First-principles data

PBEsol against the same mixture gives CrO3 [Ama2] (compare: mixture) a PBEsol decomposition energy ΔE$_{decomp}$ (compound minus competing-phase mixture) of -152 meV atom⁻¹.
r2SCAN+rVV10 gives AuLuO$_2$ [R$\bar{3}$m] an E$_{form}$ of -2.44 eV atom⁻¹.
r2SCAN+U gives Cr$_2$F$_{11}$K$_4$Mg [Pmma] a mass per unit volume of 3.08 g/cm³ and a signed distance to the hull of all other phases (positive above) of 35 meV atom⁻¹.
HSEsol predicts that BGaS$_4$Zn [I$\bar{4}$] has a net magnetization of 0.00 μB/atom.
DFT-r2SCAN predicts that H$_2$NaPd$_2$ [R$\bar{3}$m] has an E$_{form}$ of -0.16 eV atom⁻¹.
r2SCAN+rVV10 predicts that As$_3$Cl$_6$Te$_3$Y$_7$ [Cm] has an E$_{form}$ of -2.07 eV atom⁻¹.
DFT-PBEsol gives BiNSm$_3$ [Pm$\bar{3}$m] a Hubbard-I promotion energy of an f electron into empty conduction states of 5.3 eV.
r2SCAN+rVV10 predicts that Ac2GeBr2 [R-3m] has an E$_{form}$ of -1.71 eV atom⁻¹.
r2SCAN+rVV10 predicts that Ag2SrI4 [R3m] has a mass per unit volume of 4.99 g/cm³, a signed distance to the hull of all other phases (positive above) of 49 meV atom⁻¹ and an atomisation energy per atom of 2.95 eV atom⁻¹.
DFT-r2SCAN predicts that Ag$_8$Ga$_5$Mg$_3$ [I4/mmm] (NM calculation) has a shear modulus of 15 GPa and a modulus of elasticity of 42 GPa.
r2SCAN+rVV10 predicts that Ga$_2$MgMn$_2$Si [P4mm] has a mass per unit volume of 5.27 g/cm³, a signed distance to the hull of all other phases (positive above) of 149 meV atom⁻¹, an atomisation energy per atom of 3.40 eV atom⁻¹ and a total DOS at the Fermi energy of 0.37 per eV per atom.
r2SCAN+U gives iron tetrapolyvanadate [C2/m] a maximum magnetic moment on an individual atom of 3.91 μB, a magnetization of 0.00 T and a min(E$_{non}$-FM) − E$_{FM}$ of -108.6 meV per magnetic atom.